hybrid DFT (HSE06) predicts that the (110) surface of Co2ZnGe [P4/mmm] (6.0 Å film) (remark: doubtful: it includes the strain energy of another functional's geometry) has a surface energy per unit area of 1.52 J/m2.
DFT (LDA) gives PtAuAg2 [Pmm2] an average DOS within approximately ±0.4 eV of the Fermi level of 0.392 states/eV per atom.
MS-B86bl predicts that Hf4TiN5 [I4/m] has an average DOS within approximately ±0.2 eV of the Fermi level of 0.358 states/eV per atom.
DFT-PBEsol predicts that a half-Heusler NbCoGe(110) slab (t_film = 10.0 Å) (remark: doubtful: the gap is so narrow that the bands may be crossed or inverted) has a computed smallest direct gap of 0.022 eV.
hybrid DFT (HSE06) gives an intermetallic Mg2Zn2Al(100) slab [P4/mbm] (t_film = 6.6 Å) a work function φ of 3.70 eV.
DFT (r2SCAN) predicts that a lutetium dopant on a palladium site (LuPd) in delafossite PdCoO2 (site fraction 1/7) has a substitution energy of -4.08 eV.
DFT-PBEsol predicts that a neutral N-on-B antisite in CsBC4N4 [I41/a] (40-atom cell, from the pure elements) has a ΔEf of 2.34 eV.
MACE-MPA-0 (machine-learned potential) predicts that MnFe2Ni [P3m1] has an E_form of 0.06 eV/atom.
DFT-PBEsol gives the (110) surface of VWFe2 [P4/mmm] (3.9 Å film) (remark: doubtful) a surface energy per unit area of 3.13 J/m2.
DFT-PBEsol predicts that the (100) surface of magnesium manganese germanide MgMnGe [P4/nmm] (t_film = 3.8 Å) has a surface energy per unit area of 1.44 J/m2.
hybrid DFT (HSE06) gives a neutral Y vacancy (next to 2 Ca and 10 Y) in CaY8 [I4/mmm] (27-atom cell) an average DOS within approximately ±0.4 eV of the Fermi level of 1.376 states/eV per atom.
r2SCAN+rVV10 predicts that the (100) surface of strontium iridium nickel oxide Sr2IrNiO6 [I4/m] (t_film = 8.2 Å) has an average DOS within approximately ±0.2 eV of the Fermi level of 0.247 states/eV per atom, a spin polarization P close to the Fermi level of -4.72 % and a largest local spin magnetic moment μ_spin of 1.615 μ_B.